Crystal & Space group & Method & Span between the two doping limits [eV] \\
\hline
CuZn2AlSe4 & I-42m & derived from HSE06, and from the study of doping limits (r²SCAN, against HSE06's band edges) & 1.07 \\
cadmium pyrotantalate (Cd2Ta2O7) & Fd-3m & derived from HSE06, and from the study of doping limits (r²SCAN, against HSE06's band edges) & 2.33 \\